Q: What does r2SCAN+rVV10 give for Ca-doped tetragonal (P42/nmc) Hf0.5Zr0.5O2 with Ca on 6.25% of cation sites and compensating vacancies on 3.12% of O sites (clamped to the polar phase's (111) plane at 0% biaxial strain, in its own lowest orientation, one quasi-random Hf15Zr15Ca2O62 cell) (remark: the tetragonal cell is distorted, and is tetragonal only on average)?
A: The mean bond length around Zr is 2.161 Å.

Task: estimate the r2SCAN+rVV10 result for perovskite SrZrO3:Mg,Ta (1 Mg_Zr + 2 Ta_Zr per 8 f.u.) (lowest arrangement found, stress-free, space group P-1) (remark: not checked against measurements).
Answer: mean bond distance around Zr 2.090 Å, shortest bond distance involving zirconium 2.058 Å, ECoN(Zr) 6, maximum zirconium offset with respect to its site in the ideal structure 0.00 Å and maximum oxygen offset with respect to its site in the ideal structure 0.52 Å

Q: What does r2SCAN+rVV10 give for the 180-degree domain wall lying in (010) in ferroelectric Pca21 ZrO2 (with the tetragonal pattern reversed and the polar layers in register, which is locally Pbca, at -3% biaxial strain across the polar axis)?
A: The average bond distance around Zr in the transition state of domain-wall migration is 2.170 Å.